α-cristobalite SiO2(101) with 4.9 single silanols per nm², band of the rock of CH3 bonded to N (the 3rd highest in wavenumber of 4 such; 2 modes per cell) at the reacting site after the step O-H* + SiMe2(NMe2)2 → O-SiMe(NMe2)2* + CH4, 1.6 nm² cell by rev-vdW-DF2 (remark: such values missed their lab check in r2SCAN+rVV10; the product may have lower forms) => harmonic freq. (intensity-weighted avg.) 1141 1/cm